According to G0W0@r²SCAN, Th2S3-type titanium(III) oxide (start: r²SCAN) has a minimum direct band gap E$_{g}$ (G0W0 on r2SCAN) of 0.64 eV and a r2SCAN-based G0W0 direct–fundamental gap difference of 0.09 eV.